DFT results

ZrSe2, sheet | HSE | IP: 6.00 eV
Bi<sub>2</sub>InGaO<sub>6</sub> in P-6m2, fixed Y<sub>2</sub>InGaO<sub>6</sub> cell | GGA-PBE | avg. NN distance r<sub>NN</sub>: 2.058 Å | average of the 6 shortest interatomic distances from the Bi site: 2.339 Å
IrCo2 in C2/m | WC | net magnetic moment μ: 1.12 Bohr magnetons per atom
Cs<sub>2</sub>Pb<sub>2</sub>Cl<sub>3</sub>Br<sub>3</sub> in Cm, (100) in-plane biaxial strain of +0.8% | PET-OMAD-S+D3(BJ) (machine-learned potential) | volume: 37.0 Å³/atom
SrGa<sub>2</sub>As<sub>2</sub> in P2<sub>1</sub>/c, -3% biaxial (001) strain at constant perpendicular cell length | GGA-PBEsol (remark: doubtful: the k-points may have missed a band edge, or a crossing of bands) | calculated energy gap: 1.04 eV
CsScBr<sub>3</sub> in P6<sub>3</sub>/mmc, fixed CsTiBr<sub>3</sub> cell | GGA-PBE | electronic DOS in a window of about ±0.2 eV centered on the Fermi energy: 0.390 states/eV per atom
hexagonal Gd2O3 in P-3m1, +2.4% uniaxial strain along [0001], other dimensions held | LDA | maximum spin magnetic moment on a single atom: 6.879 μB
SrAl4O7 in C2/c, -3.6% uniaxial strain along [100] | HSE06@PBE | calculated minimum vertical band gap: 5.606 eV [experimental value: SrAl4O7 (C2/c): optical gap = 5.11 eV (powder, doped with 15% Dy3+, combustion synthesis, UV absorption)]
alpha-sodium metaaluminate in R-3m, (0001) in-plane biaxial strain of -2.4% | GGA-PBEsol (remark: doubtful) | hole conductivity effective mass (directional harmonic mean): 1.025 m_0
TaNbSb2O10 in Pm, +1.2% biaxial strain in the (001) plane | PET-MAD-S 1.6 (machine-learned potential) | strain energy: 4.468 meV/atom | average in-plane stress (tensile positive): 4.365 GPa
Co<sub>2</sub>PtPd in Pmmm | LAK | electronic DOS in a window of about ±0.2 eV centered on the Fermi energy: 0.703 states/eV per atom | Fermi-surface average of v<sub>F</sub>: 4.205 10⁵ m/s | spin polarization ratio near the Fermi energy: -62.46 % | maximum spin magnetic moment on a single atom: 2.198 μB
silicon carbide in P-6m2 | GGA-PBE | formation energy from the elements: 1.03 eV/atom [experimental value: SiC (β, cubic, F-43m): formation enthalpy = -65.3 kJ/mol, or -0.338 eV/atom (298 K)]
PtAu2CdZn4 in R-3m | GGA-PBE | electronic DOS in a window of about ±0.2 eV centered on the Fermi energy: 0.264 states/eV per atom
Sn<sub>2</sub>GeS<sub>3</sub> in P-3m1 | PET-OMAD-S (machine-learned potential) | elastic modulus C<sub>44</sub>: 51.53 GPa | Poisson's ratio (Hill): 0.300 | longitudinal wave speed c<sub>L</sub> in a polycrystal: 4.454 km s⁻¹ | polycrystalline shear wave velocity: 2.379 km s⁻¹ | θ<sub>D</sub> from elastic constants: 282.3 K
Mg2HgZnSe4 in Cm | PET-OMat-S (machine-learned potential) | volume: 27.0 Å³/atom
Pt<sub>2</sub>Pd<sub>2</sub>GeSi<sub>3</sub> in Pm | vdW-DF-cx | electronic DOS in a window of about ±0.2 eV centered on the Fermi energy: 0.268 states/eV per atom